Computed values

formula  space group  system  functional  remark  result
Zn3STe2  Cm  (010) facet, 12.6 Å film  DFT (PBE)  -  average distance from each atom to its closest neighbor 2.463 angstrom; slab thickness between the outermost nuclei 11.48 angstrom; shortest nearest-neighbor distance 2.310 angstrom
ordered In0.5Al0.5N  Cm  S atom occupying a N lattice site (SN) (site 6 of 6), 1 in 18  r2SCAN meta-GGA  -  unit-cell edge length a 12.36 angstrom; b-axis lattice constant 3.330 angstrom; cell parameter along the c axis 8.066 angstrom; mean distance between the dopant and its 4 nearest neighbours 2.389 angstrom; atomic volume change ΔΩ/Ω0 3.748 %
YMnSi  P4/nmm  (100) facet, 7.8 Å film  DFT (PBEsol)  -  N(E) within ~0.2 eV of EF 0.960 states/eV per atom; spin polarisation near the Fermi level -12.33 %; maximum spin magnetic moment on a single atom 2.097 μ_B
In2GaPAs2  Imm2  -  DFT (PBE)  -  ΔHf -0.26 eV/atom
Th3Co3SnPb2  Amm2  -  PET-OMat-S (machine-learned potential)  -  Voigt–Reuss–Hill shear modulus 41.66 GPa; E_VRH 109.9 GPa; Γ-point frequency of the computational cell's topmost phonon branch 202.2 1/cm; formation energy referenced to the P-62m phases of ThCoSn and ThCoPb -4.030 meV per atom; Voigt-Reuss-Hill Poisson ratio ν_VRH 0.319; isotropic aggregate VP 3.642 km s⁻¹
cotunnite strontium fluoride  -  (010) facet, 3.8 Å film  DFT (PBE)  -  CBM depth below vacuum 1.53 eV
ordered In0.5Ga0.25Al0.25N  R3m  (11-20) facet, 8.3 Å film  SCAN  -  CBM depth below vacuum 4.50 eV
Ga2Te5 (digallium pentatelluride)  I4/m  -  DFT (PBEsol)  -  ΔHf -0.21 eV/atom
NbW3S5Se3  Cm  2D sheet, 1 layer  PBE+D3(BJ)  -  ΔHf -0.74 eV/atom
ordered In0.5Ga0.5N  Pmn2_1  (100) facet, 10.0 Å film  RPBE  -  IP 5.16 eV
GeBiScTe4  -  2D sheet  WC  doubtful  IP 5.74 eV
RhCuAl4  I422  (100) facet, 11.9 Å film  DFT-LDA  -  surface energy σ 1.80 J m⁻²